At the r2SCAN molecular dynamics level, one impact of a neutral 50 eV Ar atom on dimerized Si(100) (2×1) with a single Cl chemisorbed on every dimer atom (incident at 55° from the normal, on a line that passes 1.76 Å from Cl 1.9 Å above the top and 0.50 Å from Cl 1.9 Å above the top, slab at 0 K, depths below the host's highest atom, negative above it) (remark: one trajectory, not a mean) shows a projectile depth position (t = 26.6 fs) of -3.17 Å, a projectile depth position (t = 31.1 fs) of -2.95 Å, a projectile depth position (t = 37.6 fs) of -2.76 Å, a projectile depth position (t = 66.6 fs) of -3.75 Å, a projectile depth position (t = 99.3 fs) of -5.07 Å and a projectile depth position (t = 121.6 fs) of -5.97 Å.